Simulation summary

| Compound | Space group | System | Theory | Remark | Result |
|---|---|---|---|---|---|
| MgO (magnesia) | - | Al-H pair (Al(Mg)–H(i)), charge +1, spin 1/2, about Cs symmetry | r2SCAN on HSE06 geometries | this charge is never the stable one | total spin population on the Al atoms 0.00 electrons; total spin population on the H atoms 0.49 electrons; total spin population on the Mg atoms 0.02 electrons; total spin population on the O atoms 0.48 electrons |
| AlN (aluminum nitride) | - | Li on the Al site (Li(Al)), charge +1, spin 3/2, about C3v symmetry | DD-PBE0 on HSE06 geometries | - | total spin population on the Al atoms 0.00 electrons; total spin population on the Li atoms 0.13 electrons; total spin population on the N atoms 2.87 electrons |
| alpha-aluminum oxide | R-3c | C-Ga pair (C(Al)–Ga(Al)), charge +2, spin 1/2, about C1 symmetry | HSE06 | - | total spin population on the Al atoms -0.02 electrons; total spin population on the C atoms 0.00 electrons; total spin population on the Ga atoms 0.00 electrons; total spin population on the O atoms 1.02 electrons |
| h-BN | P63/mmc | Al on B's site next to O on N's site, at the measured lattice, charge 0, spin 1/2, about Cs symmetry | r2SCAN on HSE06 geometries | - | total spin population on the Al atoms 0.26 electrons; total spin population on the B atoms 0.43 electrons; total spin population on the N atoms 0.25 electrons; total spin population on the O atoms 0.06 electrons |